Q: What does MS1 give for MnBa2B2O6 (space group #12) (in the ferromagnetic phase)?
A: The volume is 13.2 Å³ per atom.

Q: What does PBEsol give for ThCr2Si2-type Ru2BaAs2 (space group #139) (in the BaMn2As2 lattice)?
A: The density of states within about 0.2 eV of the Fermi level is 0.480 states/eV per atom.